Crystal & Space group & Case & Method & Result \\
\hline
K₃SiTe₃ & C2/m & arsenic-for-silicon substitution (As_Si), substitution level 1/4 & DFT-r2SCAN & a-axis lattice constant 9.727 Å; length of lattice vector b 13.80 Å; c lattice constant 8.932 Å; mean dopant-site bond length (CN = 4) 2.656 Å; per-atom volume change ΔV/V_0 0.776 % \\
Sr₂ZnGa₄Al₃ & P-4m2 & - & DFT-r2SCAN & a-axis lattice constant 4.370 Å; c lattice constant 10.97 Å \\
barium disilicide & R-3m & gallium-for-silicon substitution (Ga_Si) (site 2 of 2), substitution level 1/16 & DFT-r2SCAN & a-axis lattice constant 4.045 Å; c lattice constant 33.89 Å; mean dopant-site bond length (CN = 3) 2.433 Å; per-atom volume change ΔV/V_0 0.778 % \\
ordered Cd₀.₇₅Hg₀.₂₅S₀.₇₅Se₀.₂₅ & Cm & - & DFT-r2SCAN & a-axis lattice constant 15.54 Å; length of lattice vector b 4.217 Å; c lattice constant 7.290 Å \\